Computed values

Crystal	Symmetry	System	Theory	Result
bare TiN(100)	-	surface Ti atom (bonded to 5 N, and to C of the adsorbate; level with the adsorbate-free surface's top heavy atom) beside intact adsorbed 1,3-dimethylimidazol-2-ylidene, coverage 0.86 per nm²	r²SCAN on r²SCAN+rVV10 geometries	ground-state q_Bader(Ti) 1.87 e
anatase titanium dioxide	I4_1/amd, No. 141	V_O–Mg_Ti, charge 0, atom: Ti with 5 O at 1.77 to 2.01 Å, 2.2 Å from the defect	r²SCAN	Ti Bader charge q (ground state) 2.24 e; Δq_Bader(Ti) relative to the pristine bulk -0.09 e